First-principles data

rock-salt InP (space group Fm-3m) was studied in PBEsol, where its a equals 5.451 Å, its density equals 5.980 g/cc, its mean nearest-neighbor separation equals 2.725 Å and its minimum nearest-neighbour distance equals 2.725 Å. As measured, InP (F-43m) has a density of 4.79 g/cm³ (theoretical density). a (0001)-oriented α-quartz germanium(IV) oxide surface (9.5 Å thick) was studied in PBEsol, where its E$_{surf}$ equals 0.6 J m-2.